{"formula": "β-Si₃N₄", "case": "antisite nitrogen on the silicon sublattice, charge 0, spin 1/2, about C1 symmetry, nucleus: Si with 4 N at 1.71 to 1.79 Å, 2.8 Å from the atom with the most spin", "xc": "r²SCAN on HSE06 geometries", "remark": "the isotropic part lacks core polarization", "isotropic ²⁹Si hyperfine coupling a [MHz]": -16.9, "axial ²⁹Si hyperfine coupling b (A∥ = a + 2b) [MHz]": -1.74}
{"formula": "4H-SiC", "sg": "P6₃mc, No. 186", "case": "substitutional titanium impurity at the silicon site complexed with a vacancy on the carbon sublattice, at the h site of C and the k site of Si, spin moment 0 μB in charge state +2 and 1 μB in charge state +1", "xc": "DD-r²SCAN", "remark": "such barriers missed their lab check, and real ones can be far lower", "Marcus capture barrier (electron capture at charge +2) [eV]": 2.44, "classical capture barrier from the configuration-coordinate curves (hole capture at charge +1) [eV]": 0.16, "Marcus capture barrier (hole capture at charge +1) [eV]": 0.15}
{"formula": "added carbon atom in amorphous Ta₂N", "case": "in one cell, at the highest saddle of the easiest endless path, with nearby atoms Ta 1.99, Ta 2.12, Ta 2.21, Ta 2.30, Ta 2.31 Å away, without zero-point energy", "xc": "PBEsol on rescaled r²SCAN geometries", "remark": "not checked against measurements; for H in metallic glasses such barriers are mostly above the measured ones; a learned potential made the glass", "activation energy of permeation (per atom, from diamond) [eV]": 1.27, "activation energy of diffusion [eV]": 2.35}
{"formula": "C49 ZrSi2(001) / 7 atomic planes of N-terminated rock-salt TiN(111) / C49 ZrSi2(001) junction", "case": "bottom-to-top order, 4:15:4 commensurate interface supercell (surface cells per layer), max. strain 3.8%, layer-to-layer twist of close-packed rows 5°, then 5°", "xc": "r²SCAN + Landauer transport", "remark": "this method missed its lab check on sharp joins of pure metals; an idealized interface; may not be converged; a lower structure may exist", "specific resistance [fΩ m²]": 8.38, "mean electron reflection probability [%]": 76.1, "Landauer conductance per area [×10¹⁵ S/m²]": 0.09073}
{"formula": "fragmentation of gaseous SnF(NH₂)₃ into SnF(NH₂)₂ and NH₂⁻ upon electron capture", "xc": "PBE0-D3(BJ)//ωB97X-D3(BJ)", "remark": "not checked against measurements", "thermochemical threshold energy at 0 K [eV]": 2.41}
{"formula": "reaction SiCH3* → CH3* + Si* on Si-terminated tetragonal MoSi2(112)", "xc": "r²SCAN+rVV10//rev-vdW-DF2", "remark": "not checked against measurements; the surface itself rearranges", "reaction energy (each species adsorbed separately) [eV]": -0.34}
{"formula": "gaseous TaCl3", "case": "name: tantalum trichloride", "xc": "binary-encounter-Bethe (BEB) theory on Hartree-Fock orbitals with an ωB97M-V threshold", "remark": "not checked against measurements; Hartree-Fock's electronic state may differ from DFT's; a ground state's spin is unsure; spin-contaminated", "peak total electron-impact ionization cross section [Å²]": 13.6, "electron energy at the peak of the ionization cross section [eV]": 70}
{"formula": "amorphous In-Ga-Zn-O (In:Ga:Zn = 1:1:2)", "case": "Zn atom (bonded to 4 O; 2.77 Å from the defect) at an O vacancy holding one H (charge +1; as H on metal; the missing O was bonded to 2 In and 2 Zn; nearest metals In at 1.9 Å, Zn at 2.5 Å, In at 2.6 Å, Zn at 3.0 Å and Zn at 3.4 Å)", "xc": "r2SCAN", "remark": "such values missed their lab check; a learned potential made the glass", "quadrupole coupling C_Q of ⁶⁷Zn [MHz]": -32.2, "field-gradient asymmetry η": 0.63}
{"formula": "gaseous diethylzinc (ZnEt2)", "case": "Zn atom (bonded to 2 C), isolated molecule", "xc": "RPBE ΔSCF on r²SCAN+rVV10 geometries", "remark": "its lab check passed, but lacked some of these elements", "core-level Zn 2p3/2 binding-energy shift (relative to Zn bonded to 2 C in gaseous ZnMe2) [eV]": -0.28}
{"formula": "gas-phase dissociation Sn(CH2Ph)Cl3 → Sn(CH2Ph)Cl2 + Cl", "xc": "r²SCAN-D4//ωB97X-D3(BJ)", "remark": "not checked against measurements", "bond dissociation energy at 0 K [eV]": 3.52}
{"formula": "substitutional F at the O site in amorphous Ga₂O₃", "case": "O site, d(Ga–O) = 1.82, 1.84, 1.89 Å in the defect-free cell, E_F = E_CBM, chemical potentials from ½F₂ and ½O₂", "xc": "DD-PBE0", "remark": "a learned potential made the glass; not checked against measurements; one site in one model", "formation energy (charge +1) [eV]": 1.23}
{"formula": "monoclinic HfO₂", "sg": "P2₁/c, No. 14", "case": "tantalum in an interstitial position, charge -2, spin 1/2, about C1 symmetry, nucleus: Hf with 7 O at 2.03 to 2.24 Å, 5.23 Å from the atom with the most spin", "xc": "PBEsol on HSE06 geometries", "remark": "hardly checked against measurements for such a metal; this charge is never the stable one; the orbital term is left out, and may be large; the isotropic part lacks core polarization", "isotropic ¹⁷⁷Hf hyperfine coupling a [MHz]": 24.5, "axial ¹⁷⁷Hf hyperfine coupling b (A∥ = a + 2b) [MHz]": 1.64}
{"formula": "[RhCl₆]³⁻ dissolved in water", "case": "octahedral, S = 0", "xc": "ωB97M-V/SMD//B3LYP-D4 with no outer waters", "HOMO energy [eV]": -8.607, "LUMO energy (may be a diffuse state) [eV]": 0.343, "continuum solvation energy [kJ/mol]": -1500.6, "dipole moment (about the center of mass) [D]": 0.00}
{"formula": "the gas-phase reaction VBr3 → VBr2 + Br", "xc": "PBE0-D3(BJ)", "V-Br distance to the leaving ligand in the reactant [Å]": 2.301, "total Wiberg-Mayer bond order to the leaving ligand": 0.97, "relaxed force constant of the bond that breaks [N/m]": 204, "Bader charge on the leaving ligand in the reactant [e]": -0.52, "electronic dissociation energy to unrelaxed fragments [kJ/mol]": 313}
{"formula": "the reaction cyclo[CCHCH(O)CHCH]* → cyclo[CCCH(O)CHCH]* + H* on Mo(321)", "xc": "r²SCAN+rVV10//rev-vdW-DF2", "remark": "not checked against measurements", "reaction energy (each species adsorbed separately) [eV]": -0.92}
{"formula": "rhombohedral BaTiO3", "sg": "R3m", "case": "Ge on Ti's site", "xc": "r2SCAN", "unpaired electrons (charge +2)": 0.0, "unpaired electrons (charge +1)": 1, "unpaired electrons (charge 0)": 0.0}
{"formula": "Sb-doped antipolar orthorhombic Pbca ZrO₂ with 6.25% Sb on the cation sites and 1.56% charge-compensating O vacancies on the O sites", "case": "fully relaxed Zr₃₀Sb₂O₆₃ supercell, one special quasi-random structure", "xc": "r²SCAN+rVV10", "remark": "not checked against measurements", "shortest edge of the pseudocubic cell [Å]": 5.041, "middle edge of the pseudocubic cell [Å]": 5.106, "longest edge of the pseudocubic cell [Å]": 5.280}
{"formula": "SiCl₂SiCl₃ surface species on a TaSi₂(10-12) slab with silicon termination", "xc": "rev-vdW-DF2", "remark": "this method missed its lab check", "formation energy (against HCl(g), SiH4(g) and H2(g)) [eV]": -5.17}
{"formula": "aqueous cleavage of the Si-N bond of Si(SiH3)(NH2)2-NHSiH3 (a cluster model of silicon-rich nitride) by HF with H3O⁺", "case": "associative mechanism, 3 additional explicit waters, preformed etchant complex at 1 mol/L", "xc": "r²SCAN-D4/SMD//B3LYP-D4", "remark": "this method missed its lab check; the change with temperature is unreliable; probably overstates the barrier, as another protonated group would leave first; ωB97M-V's Si-N barriers are far below those from measured etch rates", "log10 of the Eyring rate per bond in s⁻¹ (80 °C, 1 mol/L of preassociated etchant)": 8.2}
{"formula": "hexagonal La₂O₃", "sg": "P-3m1, No. 164", "case": "substitutional yttrium impurity at the lanthanum site, net magnetization 0 μB (q = 0), 1 μB (q = -1)", "xc": "HISS + one-dimensional multiphonon theory with HSE06 coupling", "remark": "from an extrapolated curve; such values missed their lab check badly, and real capture can be far faster", "direct multiphonon capture cross-section at 300 K (electron capture at charge 0) [cm²]": 4.3e-17}
{"formula": "gaseous ScCp⁻", "case": "doublet, anion of: (cyclopentadienyl)scandium", "xc": "ωB97X-D3(BJ)", "shortest Sc-C distance (center to ligand) [Å]": 2.480, "longest Sc-C distance (center to ligand) [Å]": 2.560}
{"formula": "reaction Ir(cyclo[CCH2CH2CHCHCH2CH2CH])(EtCp)* → Ir(EtCp)* + cyclo[CCH2CH2CHCHCH2CH2CH]* on Ir(111)", "xc": "harmonic transition-state theory on optB88-vdW//rev-vdW-DF2", "remark": "the same calculation in rev-vdW-DF2 missed its lab check on barriers; no saddle was found on the path", "log10 of the forward rate constant in s⁻¹ (200 °C)": 0.7, "log10 of the forward rate constant in s⁻¹ (300 °C)": 3.1, "log10 of the forward rate constant in s⁻¹ (400 °C)": 4.9, "log10 of the backward rate constant in s⁻¹ (300 °C, per site at unit coverages)": 1.6}
{"formula": "the aqueous equilibrium [PtCl3(H2O)]⁻ + Cl⁻ ⇌ [PtCl4]²⁻ + H2O", "xc": "PBE0-D3(BJ)/SMD//B3LYP-D4 with 12 explicit outer waters", "remark": "the same calculation in ωB97M-V/SMD missed its lab check; the method's mean absolute error on like measurements is 2.2 log units", "log10 of the binding constant at 25 °C": -0.1}
{"formula": "Mg-Ta codoped zincblende AlN with 8.33% and 4.17% of the cations replaced, respectively", "case": "fully relaxed Al₄₂Mg₄Ta₂N₄₈ supercell, one special quasi-random structure", "xc": "HSE06 on r²SCAN+rVV10 geometries", "remark": "not checked against measurements", "highest filled level relative to the wurtzite phase's (aligned at the anions) [eV]": 0.73, "lowest empty level relative to the wurtzite phase's (aligned at the anions) [eV]": -0.72}